Relaxed structures from a DFT study of the gas-phase protolysis Rh(EtCp)(chd) + HCl → Rh(chd)Cl + EtCpH; EtCpH: 1-ethylcyclopentadiene, chd: 1,3-cyclohexadiene

They can include metastable forms and fragments. Learned potentials proposed many of the starting structures.

The products' complex (13 C, 1 Cl, 18 H and 1 Rh atoms, singlet), relaxed in ωB97X-D3(BJ):
33
pbc="F F F"
Rh -0.074 -0.516 -0.351
C -0.319 2.183 2.484
H -0.285 3.26 2.711
H 0.638 1.909 2.013
H -0.393 1.643 3.442
C -1.488 1.858 1.559
H -1.437 2.466 0.64
H -2.445 2.121 2.046
C -1.567 0.425 1.128
C -0.886 -0.67 1.68
H -0.183 -0.646 2.513
C -1.209 -1.838 0.884
H -0.837 -2.848 1.058
C -2.077 -1.415 -0.147
H -2.501 -2.087 -0.895
C -2.707 -0.098 0.266
H -3.626 -0.241 0.87
C 1.98 -0.785 0.196
H 2.221 -0.914 1.255
C 1.526 -1.892 -0.595
H 1.436 -2.892 -0.164
C 1.026 -1.55 -1.88
H 0.486 -2.334 -2.423
C 1.734 -0.518 -2.736
H 2.569 -1.013 -3.262
H 1.031 -0.16 -3.5
C 2.233 0.663 -1.884
H 3.329 0.774 -1.958
H 1.784 1.6 -2.24
C 1.871 0.482 -0.422
H 2.004 1.362 0.215
Cl -0.903 1.106 -1.923
H -2.931 0.562 -0.58
